Computed values

Crystal & System & Functional & Remark & Mo 3d5/2 core-level binding energy (CLBE, Fermi-level reference, aligned to one measured peak) [eV] & Binding energy offset of the molybdenum 3d5/2 photoemission peak from the substrate's own peak [eV] & Initial-state contribution to the Mo 3d5/2 core-level shift relative to the substrate peak [eV] & Final-state component of the Mo 3d5/2 CLS (referenced to the substrate line) [eV] \\
\hline
adsorbate-free Mo(110) & surface Mo atom (bonded to 10 Mo, and to Cl of the adsorbate; level with the adsorbate-free surface's top heavy atom; one of 6 alike) beside reacted SiHCl3 (split into SiH (on Mo) and 3 × Cl (on Mo)), at a coverage of 0.89/nm² & r2SCAN ΔSCF on r2SCAN+rVV10 geometries & its lab check passed, but had no case like this; other products may be lower & 227.72 & -0.17 & -0.04 & -0.13 \\